DFT results

a bilayer of H-WSTe (Te-W-S from the bottom) on WSe2 in AbA AcA stacking (sites lettered from the bottom, anions in capitals, strained to a common lattice) was studied in r2SCAN+rVV10 (remark: not checked against measurements), where its energy relative to AbA BaB stacking equals 75.64 meV per unit cell, its interlayer distance between facing atomic planes equals 4.022 Å and its change in electrostatic potential from the bottom vacuum to the top vacuum equals -1414.3 mV.
a bilayer of WSSe (Se-W-S from the bottom) on WSe2 in AbA AcA stacking (stacking written from the bottom layer up, anion sites capitalized, lattice mismatch fully accommodated by strain) was studied in DFT-LDA (remark: not checked against measurements), where its energy relative to AbA BaB stacking equals 72.13 meV per unit cell, its interlayer distance between facing atomic planes equals 3.770 Å and its change in electrostatic potential from the bottom vacuum to the top vacuum equals -686.1 mV.
Within DFT-LDA, a bilayer of WSSe (S-W-Se from the bottom) on MoSSe (Se-Mo-S from the bottom) midway between AbA BaB and AbA CbC stacking (stacking written from the bottom layer up, anion sites capitalized, lattice mismatch fully accommodated by strain) (remark: not checked against measurements) is found to have an energy relative to AbA BaB stacking of 23.76 meV per unit cell, an interlayer distance between facing atomic planes of 3.048 Å and a change in electrostatic potential from the bottom vacuum to the top vacuum of 19.4 mV.
Within r2SCAN+rVV10, a bilayer of H-WSTe (Te-W-S from the bottom) on MoSe2 in AbA AcA stacking (stacking written from the bottom layer up, anion sites capitalized, lattice mismatch fully accommodated by strain) (remark: not checked against measurements) is found to have an energy relative to AbA BaB stacking of 77.06 meV per unit cell, an interlayer distance between facing atomic planes of 4.011 Å and a change in electrostatic potential from the bottom vacuum to the top vacuum of -1379.0 mV.